Simulation summary

| compound | case | theory | remark | result |
|---|---|---|---|---|
| Ru_6 cluster supported on a MoSe2 monolayer | best structure from the search, no reaction with the substrate | HSE06+D3(BJ)//r2SCAN+rVV10 | the same calculation in r2SCAN+rVV10 missed its lab check; rests on an intact structure that is metastable against reacting with the surface; its magnetic state differs between methods | E_4 + E_2 − EN (adsorbed clusters, N the total number of atoms) 3.27 eV |
| 6-atom Ru cluster on CH3-terminated Si(111), with one CH3 per top-layer Si atom | best structure from the search, no reaction with the substrate | PBEsol | the same calculation in r2SCAN+rVV10 missed its lab check; a much lower form may have been missed; rests on an intact structure that is metastable against reacting with the surface | E_4 + E_2 − EN (adsorbed clusters, N the total number of atoms) 6.86 eV |
| a 6-atom Ir cluster on monolayer WS2 | lowest form found, unreacted with the surface | PBEsol | the same calculation in r2SCAN+rVV10 missed its lab check; rests on an intact structure that is metastable against reacting with the surface | E_4 + E_2 − EN (adsorbed clusters, N the total number of atoms) 4.37 eV |
| Rh ad-cluster of 6 atoms on Cu(100) | best structure from the search, no reaction with the substrate | PBEsol | the same calculation in r2SCAN+rVV10 missed its lab check; a larger cell may hold a lower, longer shape | E_4 + E_2 − EN (adsorbed clusters, N the total number of atoms) 1.72 eV |
| W_6 on TiN(111) with the next N plane completely substituted by O | best structure from the search, no reaction with the substrate | r2SCAN+rVV10 | this method missed its lab check; rests on an intact structure that is metastable against reacting with the surface; an idealized termination | E_4 + E_2 − EN (adsorbed clusters, N the total number of atoms) 4.00 eV; E_3 + E_3 − EN (adsorbed clusters, N the total number of atoms) 4.75 eV |
| a 6-atom Ta cluster on monolayer MoS2 | lowest form found, unreacted with the surface | r2SCAN+rVV10 | this method missed its lab check; a much lower form may have been missed; rests on an intact structure that is metastable against reacting with the surface | E_4 + E_2 − EN (adsorbed clusters, N the total number of atoms) 5.24 eV |
| 6-atom W cluster on α-SiO2(101) (cristobalite) with a surface F density of 4.9 nm⁻² | best structure from the search, no reaction with the substrate | PBEsol | the same calculation in r2SCAN+rVV10 missed its lab check; a much lower form may have been missed; rests on an intact structure that is metastable against reacting with the surface | E_4 + E_2 − EN (adsorbed clusters, N the total number of atoms) 8.32 eV |
| a 6-atom Ta cluster on Ir(111) | lowest form found, unreacted with the surface | PBEsol | the same calculation in r2SCAN+rVV10 missed its lab check; a larger cell may hold a lower, longer shape; rests on an intact structure that is metastable against reacting with the surface | E_4 + E_2 − EN (adsorbed clusters, N the total number of atoms) 0.62 eV |
| 6-atom Cu cluster on Ru(0001), with a full layer of H in fcc hollows | best structure from the search, no reaction with the substrate | RPBE | the same calculation in r2SCAN+rVV10 missed its lab check; rests on an intact structure that is metastable against reacting with the surface | E_4 + E_2 − EN (adsorbed clusters, N the total number of atoms) 0.68 eV |
| adsorbed molybdenum cluster of 6 atoms on clean GaN(10-10) | best structure from the search, no reaction with the substrate | rev-vdW-DF2 | the same calculation in r2SCAN+rVV10 missed its lab check; a larger cell may hold a lower, longer shape; rests on an intact structure that is metastable against reacting with the surface; the flat form isn't level | E_4 + E_2 − EN (adsorbed clusters, N the total number of atoms) 2.14 eV; E_3 + E_3 − EN (adsorbed clusters, N the total number of atoms) 2.92 eV |
| adsorbed ruthenium cluster of 6 atoms on clean RuO2(110) | best structure from the search, no reaction with the substrate | RPBE | the same calculation in r2SCAN+rVV10 missed its lab check; rests on an intact structure that is metastable against reacting with the surface; the slab's magnetism may be an artefact | E_4 + E_2 − EN (adsorbed clusters, N the total number of atoms) 2.99 eV; E_3 + E_3 − EN (adsorbed clusters, N the total number of atoms) 3.50 eV |
| a 6-atom Ru cluster on monolayer 1T-SnS2 | lowest form found, unreacted with the surface | r2SCAN+rVV10 | this method missed its lab check; a much lower form may have been missed; a larger cell may hold a lower, longer shape; rests on an intact structure that is metastable against reacting with the surface | E_4 + E_2 − EN (adsorbed clusters, N the total number of atoms) 0.53 eV; E_3 + E_3 − EN (adsorbed clusters, N the total number of atoms) 2.86 eV |
| Pt ad-cluster of 6 atoms on Ag(111) | best structure from the search, no reaction with the substrate | r2SCAN+rVV10 | this method missed its lab check; rests on an intact structure that is metastable against reacting with the surface | E_4 + E_2 − EN (adsorbed clusters, N the total number of atoms) 2.39 eV |